Computed values

According to r2SCAN + T-matrix and Boltzmann transport, the point defect B_In in indium gallium zinc oxide (space group R3m) (ordered supercell, q = +3, 1 unpaired electron, off-site B, no phonon–carrier scattering, 1×10²⁰ cm⁻³) (remark: this method missed its lab check on dopants that give free carriers; the defect's scattering is probably a little low; leaves out scattering by the defect's spin or reorientation; the real, disordered material conducts heat much less well) has a ⟨τ_ph-def⁻¹⟩ at 0.5 THz of 0.28 ns⁻¹, a ⟨τ_ph-def⁻¹⟩ at 1 THz of 4.4 ns⁻¹, a ⟨τ_ph-def⁻¹⟩ at 1.5 THz of 21 ns⁻¹, a ⟨τ_ph-def⁻¹⟩ at 2 THz of 84 ns⁻¹, a ⟨τ_ph-def⁻¹⟩ at 3 THz of 110 ns⁻¹ and a ⟨τ_ph-def⁻¹⟩ at 4 THz of 150 ns⁻¹.